{"compound": "reaction of BBr3 with Si2Cl6 to form BBr2SiCl3 and SiBrCl3 in the gas phase", "method": "ωB97M-V//ωB97X-D3(BJ)", "remark": "not checked against measurements", "enthalpy change from reactants to products at 298 K [kJ mol⁻¹]": -13.1, "reaction Gibbs free energy (T = 100 °C, p = 1 bar) [kJ mol⁻¹]": -19.7, "reaction Gibbs free energy (T = 200 °C, p = 1 bar) [kJ mol⁻¹]": -21.6, "reaction Gibbs free energy (T = 300 °C, p = 1 bar) [kJ mol⁻¹]": -23.5, "reaction Gibbs free energy (T = 400 °C, p = 1 bar) [kJ mol⁻¹]": -25.4}
{"compound": "gas-phase conversion of SiF3CH3 to SiF4 via protonolysis by HF with release of CH4", "method": "r2SCAN-D4//ωB97X-D3(BJ)", "enthalpy change from reactants to products at 298 K [kJ mol⁻¹]": -132.4}